B$_{2}$Mg$_{3}$N$_{6}$Zn$_{3}$ (I4mm) by LDA (remark: doubtful: it includes the strain energy of another functional's geometry) => formation energy referenced to the P4/mmm phases of Mg$_{3}$BN$_{3}$ and Zn$_{3}$BN$_{3}$ -26.40 meV/atom
BMg$_{2}$N$_{3}$Zn (I4/mmm) by HSE06 (remark: doubtful: it includes the strain energy of another functional's geometry) => formation energy referenced to the P4/mmm phases of Mg$_{3}$BN$_{3}$ and Zn$_{3}$BN$_{3}$ -16.22 meV/atom